| formula | space group | theory | formation energy from the elements [eV per atom] |
|---|---|---|---|
| Sb2Se2Te | R-3m, no. 166 | PBE+D4 | -0.2 |